Simulation summary

Formula; Symmetry; Case; Functional; Density of electronic states g(E) within roughly 0.2 eV on either side of the Fermi level [states/eV per atom]
intermetallic Mg6AuBi2; No. 189; (10-10) facet, 13.2 Å film; HISS; 0.106
TiPSe; -; (001)-oriented film, about 12 Å thick (on the ordered crystal's own axes), with S for the outermost Se; PBEsol; 0.462